First-principles data

LAK run on Fe3Co4Ge (P4/mmm, #123) finished: net magnetic moment μ = 2.0 μB per atom
PBEsol+D3 run on Zn5Hg2Se7 (R3m, #160) (remark: doubtful: it includes the strain energy of another functional's geometry) finished: ΔHf = -0.4 eV/atom
GGA-PBEsol run on silicon (C2/m, #12), +2.4% biaxial strain in the (010) plane finished: calculated E_gap = 0.5 eV; vs experiment: unstrained Si (adamantine, Fd-3m): band gap = 1.12 eV (300 K)
HSE run on ScCrO4 (I4_1/amd, #141), started as Fddd finished: highest spin moment of any atom = 1.001 μB
GGA-PBEsol run on La2RhPdB2N2 (C2, #5) (remark: doubtful: it relaxed to a cell whose proportions differ from the given one's by over 8%) finished: mean density of states in a window of roughly ±0.4 eV centred on EF = 0.301 states/eV per atom, energy per atom referenced to the P-4m2 atomic arrangement = -4.779 meV per atom
HSE run on NbMn2Fe (P4/mmm, #123), on the lattice of NbRu2Fe finished: net magnetic moment μ = 2.0 μB per atom
HSE run on Ba2Cu2NiO2Se2 (I4/mmm, #139) (remark: doubtful: the run may have ended in a false, metastable or unconverged electronic or spin state) finished: net magnetic moment μ = 0.0 μB per atom
HSE run on Pb4Se3Te, sheet (remark: doubtful) finished: electron affinity χ = 3.0 eV
AM05 run on C6H3Cl2NO2 (P21/m), at 2 GPa finished: electron band mass = 2.14 m_e
HSE12 run on LaPtPb2Si (I4mm) finished: calculated E_gap = 0.0 eV
BEEF-vdW run on LaPt4Al2 (I4/mmm, #139) finished: mean density of states in a window of roughly ±0.2 eV centred on EF = 0.403 states/eV per atom
MS1 run on dizirconium carbide (P-3m1, #164) finished: mean density of states in a window of roughly ±0.2 eV centred on EF = 0.625 states/eV per atom, average Fermi velocity = 3.144 10⁵ m/s
SCAN+rVV10 run on NbZrW2C4 (Imma, #74), Imma order with 62% unlike pairs (remark: doubtful: it includes the strain energy of another functional's geometry) finished: ΔHf = -0.2 eV/atom
rVV10 run on Ru2CoPt4Cu (P4/mmm, #123), -1.5% biaxial strain in the (001) plane finished: calculated E_gap = 0.0 eV
HSE06+D3 run on C20H16Br2 (P-1, #2), +1.5% biaxial strain in the (001) plane, other dimensions held finished: electron band mass = 1.74 m_e
r²SCAN run on anti-CdI2-type dititanium oxide, +0.5% uniaxial strain along [0001] finished: a-axis length = 2.954 Å, unit-cell edge length c = 4.844 Å, density = 5.070 g/cm3, mean NN distance = 2.148 Å, minimum first-shell coordination distance d_min of O = 2.148 Å, longest O–X distance (X = first-shell neighbor) = 2.148 Å; vs experiment: unstrained Ti2O (hexagonal, P-3m1): a = 2.959, c = 4.845 Å, density = 5 g/cm³ (X-ray density)